Compound & Symmetry & Functional & Result \\
\hline
BaLi2 & P6/mmm & PBEsol & formation energy from the elements 0.1 eV/atom \\
CuAu-I-type GaAs$_{0.5}$Sb$_{0.5}$ & - & r2SCAN+D3(BJ) & elastic modulus C$_{33}$ 112.4 GPa; elastic modulus C$_{44}$ 46.68 GPa; Poisson's ratio (Hill) 0.242; Vickers hardness (empirical model) 6.052 GPa; polycrystalline longitudinal sound velocity 4.625 km/s; S-wave velocity of the polycrystalline material 2.699 km/s \\
ScPb2TaO6 & Pmm2 & MACE-MPA-0 (machine-learned potential) & lowest zone-centre optic mode frequency (negative when imaginary) -75.49 1/cm \\
orthorhombic LiAlNb$_2$O$_6$ & Pmm2 & PBEsol & density of electronic states g(E) within roughly 0.2 eV on either side of the Fermi level 0.403 states/eV per atom \\